First-principles data

With r2SCAN meta-GGA, we obtain for NiPS$_4$ (space group P4$_2$/mcm) an average volume per atom of 28.3 Å³ per atom.
Calculations on TlPb$_2$S$_2$F (space group I4/mmm) with rev-vdW-DF2 yield an average volume per atom of 25.4 Å³ per atom.
Calculations on Sr$_2$PdH$_5$ (space group I4mm) with r2SCAN meta-GGA yield an average volume per atom of 12.9 Å³ per atom.
Calculations on Zr$_6$OsPb$_2$ (space group Cmcm) with r2SCAN meta-GGA yield an average volume per atom of 22.6 Å³ per atom.